Calculated properties

formula  symmetry  theory  energy above competing phases [meV/atom]
monoclinic ordered In$_{0.2}$Al$_{0.8}$As  C2  r²SCAN+rVV10  5